Formula; Symmetry; System; Theory; Remark; Result
Ta5B6; #65; r2SCAN-optimized geometry with lattice parameters a < c < b; r²SCAN+SOC + Boltzmann transport with a constant mean free path; the same calculation in r2SCAN missed its lab check; "ordinary weak-field Hall coefficient at 295 K (negative if electron-like) (field along a) -5.51 ×10⁻¹⁰ m³/C; ordinary weak-field Hall coefficient at 295 K (negative if electron-like) (field along b) -2.51 ×10⁻¹⁰ m³/C; ordinary weak-field Hall coefficient at 295 K (negative if electron-like) (field along c) -0.903 ×10⁻¹⁰ m³/C; ordinary weak-field Hall coefficient at 295 K (negative if electron-like) (averaged over directions) -2.98 ×10⁻¹⁰ m³/C"
NiSi2; #225; titanium at an interstitial site (Ti_i); LAK + defect scattering theory; "not checked against measurements; the real crystal may never be dilute in its defects"; residual resistivity in the dilute limit 12.1 μΩ cm per at.%